r2SCAN+rVV10 predicts that cerium-doped tetragonal-phase Hf₀.₅Zr₀.₅O₂ (P42/nmc), doping level 37.5% of cation sites (unstressed, disorder represented by a single Ce₁₂Hf₁₀Zr₁₀O₆₄ quasirandom cell) has an effective coordination number of O of 3.5 and a mean bond length of O of 2.212 Å.
transition-state theory on HSE06-D3(BJ)//r2SCAN+rVV10 predicts that the reaction O-H* + InCp → O-In* + CpH (InCp = (cyclopentadienyl)indium) on a-Al₂O₃ (7.2 OH/nm²) (1.11 nm² surface unit cell, gas-phase pressure of 10 Pa) (remark: not checked against measurements; one patch of a glass that a learned potential made; the slab has a lower form) has a Arrhenius activation energy of desorption of the gaseous product (250 °C) of 0.44 eV and a log10 of the rate constant of desorption of the gaseous product in s⁻¹ (250 °C) of 12.0.
r²SCAN gives Ga-substituted ZnO (P63mc, Zn-site dopant fraction 6.25%, dopant concentration 2.6×10²¹ cm⁻³) (neutral dopants arranged periodically, fixed undoped r2SCAN cell, without spin-orbit interaction) (remark: the same calculation in HSE06 missed its lab check) a computed change in the band gap on doping (between the host-like band edges) of -0.187 eV.
r2SCAN+rVV10 gives the band of the symmetric Mo-N stretch of NH2 bonded to two Mo (mixed with the skeletal bend at Mo bonded to 10 Mo and N; one mode per cell) at the reacting site after the step NH3 → NH2* + H* (NH3 dissociates at a bond to H) on clean Mo(110) (1.1 nm² per periodic cell) (remark: not checked against measurements; the product may have lower forms) an infrared intensity (per cell, field normal to the surface) of 0.9 km/mol.
r2SCAN+rVV10 gives an m-HfO₂ (111) slab in vacuum (P21/c, 5 cation layers) (clean surface) (remark: the same calculation in HSE06 missed its lab check; the k-mesh can miss a band edge) an ionisation energy (from the bulk band edge, mean of both faces) of 7.36 eV.
B2GP-PLYP-D3(BJ)//ωB97X-D3(BJ) predicts that the gas-phase dissociative electron attachment e⁻ + RhI(CO)3 → Rh(CO)3 + I⁻ (remark: not checked against measurements) has a thermochemical threshold energy at 0 K of -0.16 eV.
transition-state theory on optB88-vdW//r2SCAN+rVV10 predicts that tetraisopropoxohafnium adsorbed on a full inhibitor layer of acetic acid (bound by AcOH + NH2* → C2H3O2* + NH3; 4.3 per nm²) on amorphous Si3N4 with 4.3 NH2 and 4.3 NH per nm² (1.16 nm² cell, gas at 10 Pa) (remark: not checked against measurements; crowded by its periodic images; one patch of a glass that a learned potential made; the slab has a lower form; with estimated vibrations) has a log10 of the equilibrium fractional coverage by the intact molecule, ignoring reactions (250 °C) of -6.6.
r2SCAN+rVV10 gives SiH2 adsorbed on bare cubic TaN(100), distorted (coverage 0.65 per nm², intact) (remark: the thin slab distorts; the surface is metastable, as it has a lower form; a bond of the surface opens) a net Bader charge on the adsorbate of 1.58 e and a work function change on adsorption of 0.27 eV.
rev-vdW-DF2 gives the band of the symmetric B-Cl stretch of Cl bonded to B (mixed with the motion of the slab's own bonds; Si-B stretch of B bonded to two Cl and Si; one mode per cell) at the reacting site after the step BCl3(g) → BCl2* + Cl* (at the two atoms of one dimer (bare Si and bare Si)) on otherwise hydrogen-saturated 2×1 silicon (001) surface (2.4 nm² per periodic cell) (remark: not checked against measurements; the product may have lower forms) an infrared intensity (per cell, field normal to the surface) of 1.2 km/mol.
r²SCAN gives P substituting for Sc at the coincidence interface of Al3Sc(111) with O-terminated α-quartz SiO2(0001) (substituting on the most compressed Sc site, one solute atom per 0.87 nm², matched at 3:4 surface cells, rotated by 30°, SiO2 strained by 1.7% and 1.7%) (remark: not checked against measurements; an idealized interface, with no sites tried inside the SiO2; the partner has distorted; a lower structure may exist; the solute relaxes over 1 Å off that site) a segregation energy from a substitutional site in bulk Al3Sc (negative if bound) of -3.16 eV.
r2SCAN+rVV10 gives the previously adsorbate-free (110) face of rutile-structure TiO₂ loaded with 7.8 HCl per square nanometer (1.15 nm² slab cell) (remark: a rebuilt layer, which a real surface needn't reach; sensitive to the slab's thickness) a mean Bader charge before the modification (surface O bonded to 1 H of the added atoms) of -1.04 e, a mean Bader charge after the modification (surface O bonded to 1 H of the added atoms) of -1.21 e, a mean length of the intact back bonds to Ti before the modification (surface O bonded to 1 H of the added atoms) of 1.817 Å and a mean length of the intact back bonds to Ti after the modification (surface O bonded to 1 H of the added atoms) of 1.952 Å.
r2SCAN+rVV10 gives the reaction Ru(EtCp)(dmpd) → C14H19Ru* + H* (by C-H scission; Ru(EtCp)(dmpd) = (2,4-dimethylpentadienyl)(ethylcyclopentadienyl)ruthenium) at a full inhibitor layer of butanal (bound by butanal → C4H7O* + ½ H2; 3.8 per nm²), less one molecule per cell, on clean Ru(0001) (in-plane cell area 1.57 nm²) a Bader charge of the reacting Ru atom at the transition state of 0.09 e, a Bader charge of the reacting C atom at the transition state of -0.14 e and a Bader charge of the reacting H atom at the transition state of -0.06 e.